Compound; Space group; System; Method; Hole conductivity effective mass (directional harmonic mean) [mₑ]
InAl2P2As; P3m1; on the lattice of GaAl2P2As; TPSS; 0.299
antifluorite Mg2C; -; -; TASK; 0.695